Simulation summary

r²SCAN+rVV10 gives the band of the O-H stretch of weakly hydrogen-bonded OH bonded to Mg and Si (one mode per cell) at the reacting site after the step Mg-O-H* + Hf(NMe2)4 → Mg-O-Hf(NMe2)3* + HNMe2 (earlier: MgCp2 binds at O-H and loses Cp as CpH, then H2O replaces the grafted group's Cp with OH, releasing CpH) on alpha-cristobalite SiO₂ (101) surface carrying 4.9 × 10¹⁴ single silanols/cm² (1.6 nm² cell) (remark: not checked against measurements; the product may have lower forms) an IR band intensity per simulation cell (electric field along the surface normal) of 0.1 km/mol.